First-principles data

1. interstitial oxygen near the interface of an Al2O3 layer on Ga-terminated GaAs(001), 8.1 Å into the GaAs from interface 2, the lower cation-terminated (001) face of GaAs against Al2O3, bonded to 1 As + 1 Ga at charge 0, bonded to 4 Ga at charge -2: HSE06 (remark: one site in one model; this method missed its lab check) isotropic 75As hyperfine splitting constant of the atom bearing the most spin density, in the -1 charge state 174.0 MHz